Computed values

Calculations on the short-circuited W(110)/Pca2_1-Hf<sub>0.5</sub>Zr<sub>0.5</sub>O<sub>2</sub>(001)/W(110) heterostructure (8 cation planes thick, ordered alloy, bcc W strained to fit the film, abrupt single-domain model, polarization counted from cubic fluorite, with Nb in place of all the outermost cations and 1/2 O added for each outermost cation at its top interface, at the top electrode) with TASK on r2SCAN+rVV10 geometries (remark: the same calculation in r2SCAN+rVV10 missed its lab check; includes any change in the interface's bonding) yield an n-type SBH difference between polarization states (away from minus toward the electrode) of 0.21 eV. With HSE06-D3(BJ)//r2SCAN+rVV10, we obtain for the etch step (*N)2SiF2 + HF(g) + H2O(g) → (*N)SiF3 + *NH + H2O(g) (HF breaking the Si-N back bond, with H2O as the proton's relay; once the site has reacted with 1 HF) on Si<sub>3</sub>N<sub>4</sub> (amorphous, surface F: 4.3 nm⁻², surface NH: 4.3 nm⁻²) (central Si with r(Si–F) = 1.58, 1.58 Å and r(Si–N) = 1.72, 1.74 Å before reaction, scissile bond 1.72 Å, A<sub>cell</sub> = 1.16 nm²) (remark: one patch of a glass that a learned potential made; one site of one small amorphous model; the surface is metastable, as it has a lower form) a calculated HOMO–LUMO gap of the thin slab before the step, including surface states of 5.04 eV, an energy of the highest occupied state of the initial slab, referenced to vacuum of -6.97 eV and a pre-reaction lowest unoccupied energy level of the slab with respect to vacuum of -1.93 eV. With ωB97X-D3(BJ), we obtain for the product complex of the gas-phase reaction Hf(MeCp)2(CH3)2 + Si(OH)2(OSiH3)2 → Hf(OSi(OH)(OSiH3)2)(MeCp)(CH3)2 + MeCpH (singlet; second reactant: a molecular model of a geminal silanol; surface modeled: silica; MeCpH: 1-methylcyclopentadiene) an entropy with respect to the infinitely separated reactants (298 K, 1 bar) of -162.5 J/(mol K) and a q<sub>Hirshfeld</sub> (first reactant fragment) of 0.30 e. Calculations on an O atom (bonded to 1 In and 3 Zn; 2.67 Å from the defect) at interstitial H (charge -1; as H on metal; nearest metals Zn at 1.7 Å, In at 1.8 Å, Zn at 2.7 Å, Zn at 2.8 Å and Zn at 2.8 Å) in amorphous In-Zn oxide (In:Zn = 1:1) with DFT-r2SCAN (remark: not checked against measurements; a learned potential made the glass; usually not the lowest form at this charge; without the cell's charged background, about 0.2 eV higher per unit of positive charge; with the core hole its sign may differ) yield an initial-state ΔBE(O 1s) vs. the O mean in the defect-free film of -0.05 eV and an initial-state O 1s core-level shift (CLS) from the same atom's binding energy in the pristine structure of -0.17 eV. Calculations on the third transition state in the aqueous cleavage of the Si-O bond of Si(OH)3-OB(OH)3⁻ (a cluster model of borosilicate glass) by water (3 further explicit waters, in pure water, associative path; at this point: Si-O breaks) with B3LYP-D4/C-PCM yield a d(Si–O) for the bond to the leaving group of 2.198 Å and an imag. freq. (abs. value) of 125 cm^-1. With DFT-r2SCAN, we obtain for an O vacancy near the SiO<sub>2</sub>/Si<sub>3</sub>N<sub>4</sub> interface (layer: amorphous SiO<sub>2</sub>, distance from interface 1: 5.1 Å, bonded atoms: 2 Si, Fermi level: VBM of a-Si<sub>3</sub>N<sub>4</sub>, reference: O<sub>2</sub> molecules) (remark: one site in one model; includes a wider rearrangement of the stack; not checked against measurements) a ΔH<sub>f</sub> (q = +1) of 5.07 eV. With r2SCAN on r2SCAN+rVV10 geometries, we obtain for a surface Mg atom (bonded to 5 O, and to C of the adsorbate; 0.1 Å above the adsorbate-free surface's top heavy atom) beside intact adsorbed CF2 on bare MgO(100) (coverage 0.71 per nm²) (remark: at best metastable, as a reacted form is lower) a ground-state partial charge on Mg from Bader analysis of 1.66 e and a q<sub>Bader</sub>(Mg) with the core hole (hole charge included) of 2.23 e. Calculations on the second intermediate in the aqueous cleavage of the Si-O bond of Si(OSi(OH)3)(OH)2-OSi(OH)3 (a cluster model of SiO2) by HF with H3O⁺ (3 further explicit waters, etchant at 1 mol/L, its parts already together, associative path; at this point: adduct) with ωB97M-V/SMD//B3LYP-D4 yield a Wiberg bond index of the Si–O bond to the leaving group of 0.65, an IAO charge on the central Si atom of 1.93 e, a net atomic charge of the leaving O from IAO population analysis of -1.02 e and a Wiberg bond order (WBO) of the new silicon–fluorine bond of 0.42.